First-principles data

Crystal  Space group  measured  Method  Result
Ti2InC  P6_3/mmc, no. 194  resistivity 20 μΩ cm (300 K)  DFT-r2SCAN  resistivity at 300 K with current parallel to a 8.7 μΩ·cm; electrical resistivity along the c axis at 300 K 42 μΩ·cm
Y2Au  Pnma, no. 62  -  DFT-r2SCAN  resistivity at 300 K with current parallel to a 92 μΩ·cm; b-axis resistivity at 300 K 83 μΩ·cm; electrical resistivity along the c axis at 300 K 120 μΩ·cm
beta1-NiZn  P4/mmm, no. 123  -  DFT-r2SCAN  resistivity at 300 K with current parallel to a 5.0 μΩ·cm; electrical resistivity along the c axis at 300 K 2.5 μΩ·cm
Pd3Te2  R32, no. 155  -  PBEsol with spin–orbit coupling  resistivity at 300 K with current parallel to a 16 μΩ·cm; electrical resistivity along the c axis at 300 K 17 μΩ·cm